Simulation summary

According to DFT (r2SCAN), the (021) LaGe surface [#63] has a work function φ of 2.22 eV.

At the DFT (r2SCAN) level, the (031) Y<sub>3</sub>Ir surface [#62] shows a work function φ of 3.21 eV.

According to DFT (r2SCAN), the (110) Cr3Si-type Mo<sub>3</sub>Sn surface has a work function φ of 4.52 eV.

According to r2SCAN+rVV10, the (110) surface of ZnSiBi2 [I-42d] has a work function φ of 4.35 eV.

According to DFT (r2SCAN), the (112) Sn<sub>3</sub>Ge surface [#115] has a work function φ of 4.50 eV.

At the DFT (r2SCAN) level, the (01-15) Hf<sub>4</sub>CN<sub>3</sub> surface [#166] shows a work function φ of 3.10 eV.

At the DFT (r2SCAN) level, the (010) Sc<sub>2</sub>Ti<sub>3</sub>Si<sub>4</sub> surface [#62] shows a work function φ of 4.86 eV.

According to DFT (r2SCAN), the (001) Ti<sub>2</sub>NbZn surface [#123] has a work function φ of 4.06 eV.

According to DFT (r2SCAN), the (0001) surface of MnCo2Al4 [R-3m] has a work function φ of 4.10 eV.

According to DFT (r2SCAN), the (010) surface of Y2CoSe [Cmcm] has a work function φ of 3.21 eV.

According to DFT (r2SCAN), the (100) ThMg<sub>2</sub> surface [#227] has a work function φ of 3.39 eV.

According to DFT (r2SCAN), the (11-28) surface of GdZnGe [P63/mmc] has a work function φ of 3.80 eV.